## O vacancy near the SiO2 interface on the polar faces of 4H-SiC (model 3), interface 2, 4H-SiC (000-1) (C face)/amorphous SiO2, d = 2.3 Å into the SiO2, site bonded to 2 Si atoms
TASK results
remark: one site in one model; shallow levels aren't counted
most stable charge state from the VBM to the CBM of 4H-SiC: 0.00 e